Calculated properties

| formula | case | theory | remark | result |
|---|---|---|---|---|
| bare (0001) face of ruthenium | reaction MoCl5 → MoCl4* + Cl* at a full inhibitor layer of butylphosphonic acid (bound by BuPO3H2 → PC4H10O3* + ½ H2; 5.7 per nm²), supercell area of 1.57 nm² | rev-vdW-DF2//r2SCAN+rVV10 | not checked against measurements; from a constrained structure, not a true saddle; the inhibitors move aside, over an unknown barrier; the reference layer relaxed to a lower form | ETS relative to the separated reactants 4.41 eV; change in transition-state energy due to the inhibitor (inhibited − uninhibited, most favorable site on each) 9.49 eV |
| Si27C18O45H54 model of organosilicate glass (SiCOH) with a methyl-to-silicon ratio of 2:3 | reaction Si-O + H2O → Si-OH + H-O of one molecule with one Si-O bond, lowest value found among bonds of this type | PBE0-D3(BJ) on r2SCAN+rVV10 geometries | barely checked against measurements; the glass is a bond-switching model; probably about 0.2 eV too low, to judge by coupled cluster on molecules | barrier height ΔE‡ relative to the infinitely separated molecule and glass 0.94 eV |